compound	symmetry	case	method	result	observed
beta-stannous telluride	-	-	LDA	polycrystalline shear modulus in the Voigt-Reuss-Hill approximation 32.79 GPa; isotropic Young's modulus in the Voigt–Reuss–Hill (VRH) scheme 81.14 GPa; elastic constant C11 148.0 GPa; elastic constant C12 3.18 GPa; elastic constant C44 18.05 GPa; VRH Poisson's ratio 0.237	shear modulus = 19.7 GPa (ultrasonic pulse echo), Young's modulus = 51.2 GPa (ultrasonic pulse echo), C11 = 112.5 GPa (298 K), C12 = 7.5 GPa (298 K), C44 = 11.72 GPa (298 K), Poisson's ratio = 0.3 (ultrasonic pulse echo)
CuBiF4	#65	at p = 12 GPa	SevenNet-0 (machine-learned potential)	volume 13.9 A^3/atom	-
RuIr2Co3	#156	-	MACE-MPA-0 (machine-learned potential)	polycrystalline shear modulus in the Voigt-Reuss-Hill approximation 132.5 GPa; isotropic Young's modulus in the Voigt–Reuss–Hill (VRH) scheme 343.0 GPa; elastic constant C11 527.1 GPa; elastic constant C12 207.5 GPa; elastic constant C13 155.1 GPa; elastic constant C33 431.8 GPa	-
GaY2BSb4	#6	-	PET-MAD-S 1.6 (machine-learned potential)	compression modulus 54 GPa	-
Mn3PtN	#166	at p = 4 GPa	PBEsol	a-axis length 5.299 Å; lattice parameter c 6.541 Å; density 11.71 g/cc; average nearest-neighbour interatomic distance 2.033 Å; minimum first-shell distance around N 1.878 Å; longest N–neighbour distance in the first coordination sphere 1.878 Å	-
Fe2Co3PtNi6	#6	-	SevenNet-0 (machine-learned potential)	frequency of the lowest Γ-point optical mode (negative values denote imaginary frequencies) 65.42 1/cm	-
Eu3Ga2P4	#15	-	PBE+U	magnetic moment 2.33 μ_B/atom	-
Nb2WVO8	#35	(001) biaxial strain, ε∥ = -4.5%, ε⊥ = 0	LAK	magnetic moment 0.24 μ_B/atom	-